When a surface Si atom (bonded to 3 Si, and to Si of the adsorbate; 0.3 Å below the adsorbate-free surface's top heavy atom) beside reacted SiH3(NMe2) (split into SiH3 (on Si) and C2H6N (on Si)) on bare Si(100), with buckled dimers (p(2×2)) (coverage 0.85 per nm²) is calculated with r2SCAN ΔSCF on r2SCAN+rVV10 geometries (remark: its lab check passed, but had no case like this; other products may be lower), the Si 2p3/2 XPS peak position on a binding-energy scale zeroed at the adsorbate-free surface's vacuum level and calibrated with one measured line is 104.14 eV, the E<sub>B</sub>(Si 2p3/2) − E<sub>B</sub>(substrate Si 2p3/2) is -0.11 eV, the Si 2p3/2 BE shift from the substrate line (initial-state part only) is -0.25 eV and the final-state term of ΔE<sub>B</sub>(Si 2p3/2) relative to the substrate peak is 0.14 eV.
When a surface Si atom (bonded to 4 N, and to N of the adsorbate; 1.7 Å below the adsorbate-free surface's top heavy atom) beside intact adsorbed pyridine on non-crystalline Si<sub>3</sub>N<sub>4</sub> functionalized with NH<sub>2</sub> at 4.3 groups/nm² and NH at 4.3 groups/nm² (surface concentration Γ = 0.86 nm⁻²) is calculated with HSE06 ΔSCF on r2SCAN+rVV10 geometries (remark: its lab check passed, but had no case like this; one small patch, and a learned potential made the glass; the surface is metastable, as it has a lower form), the Si 2p3/2 XPS peak position on a binding-energy scale zeroed at the adsorbate-free surface's vacuum level and calibrated with one measured line is 105.48 eV and the E<sub>B</sub>(Si 2p3/2) − E<sub>B</sub>(substrate Si 2p3/2) is 0.21 eV.
We ran RPBE ΔSCF on r2SCAN+rVV10 geometries on a surface Si atom (bonded to 4 Ni and Si, and to O of the adsorbate; 0.1 Å above the adsorbate-free surface's top heavy atom; one of 2 alike) beside reacted CF3COOH (split into OH (on Si) and C2F3O (on Ni and Si)) on NiSi(010) (clean surface, Pnma indexing, b = shortest axis) (surface concentration Γ = 0.89 nm⁻²) (remark: its lab check passed, but had no case like this; the thin slab distorts; the surface is metastable, as it has a lower form; other products may be lower) and found that its Si 2p3/2 binding energy (referenced to the Fermi level, calibrated to one measured line) is 99.79 eV and its E<sub>B</sub>(Si 2p3/2) − E<sub>B</sub>(substrate Si 2p3/2) is 0.12 eV.
We ran r2SCAN ΔSCF on r2SCAN+rVV10 geometries on a Si atom (in a molecule with no bond to the surface; bonded to 3 O and C) of intact adsorbed (3-aminopropyl)triethoxysilane on amorphous SiO2 with 4.1 OH per nm² (coverage 0.69 per nm²) (remark: its lab check passed, but had no case like this; one small patch, and a learned potential made the glass; the surface is metastable, as it has a lower form) and found that its Si 2p3/2 XPS peak position on a binding-energy scale zeroed at the adsorbate-free surface's vacuum level and calibrated with one measured line is 107.60 eV, its E<sub>B</sub>(Si 2p3/2) − E<sub>B</sub>(substrate Si 2p3/2) is -1.26 eV, its Si 2p3/2 BE shift from the substrate line (initial-state part only) is -1.14 eV and its final-state term of ΔE<sub>B</sub>(Si 2p3/2) relative to the substrate peak is -0.12 eV.
We ran RPBE ΔSCF on r2SCAN+rVV10 geometries on a Si atom (in C2H6NSi; bonded to N, and to 3 Ru of the surface) of reacted SiH3(NMe2) (split into C2H7NSi (on Ru) and 2 × H (on Ru)) on (2×2)-O_hcp/Ru(0001) at θ_O = 0.25 (surface concentration Γ = 0.99 nm⁻²) (remark: its lab check passed, but had no case like this; other products may be lower) and found that its Si 2p3/2 binding energy (referenced to the Fermi level, calibrated to one measured line) is 99.82 eV.
When a surface Si atom (bonded to 3 Co and 2 Si, and to N of the adsorbate; level with the adsorbate-free surface's top heavy atom; one of 2 alike) beside intact adsorbed SiH(NMe2)3 on clean Si-Co-Si trilayer-terminated CoSi<sub>2</sub>(111) (surface concentration Γ = 0.91 nm⁻²) is calculated with r2SCAN ΔSCF on r2SCAN+rVV10 geometries (remark: its lab check passed, but had no case like this; at best metastable, as a reacted form is lower), the Si 2p3/2 binding energy (referenced to the Fermi level, calibrated to one measured line) is 99.39 eV, the E<sub>B</sub>(Si 2p3/2) − E<sub>B</sub>(substrate Si 2p3/2) is 0.00 eV, the Si 2p3/2 BE shift from the substrate line (initial-state part only) is 0.12 eV and the final-state term of ΔE<sub>B</sub>(Si 2p3/2) relative to the substrate peak is -0.12 eV.
When a Si atom (in C4H12NSi; bonded to N and 2 C, and to O of the surface) of reacted SiMe2(NMe2)2 (split into C4H12NSi (on Hf and O) and C2H6N (on Hf)) on bare (-111) surface of monoclinic HfO<sub>2</sub> (surface concentration Γ = 0.76 nm⁻²) is calculated with PBEsol ΔSCF on r2SCAN+rVV10 geometries (remark: its lab check passed, but had no case like this; other products may be lower), the Si 2p3/2 XPS peak position on a binding-energy scale zeroed at the adsorbate-free surface's vacuum level and calibrated with one measured line is 106.70 eV.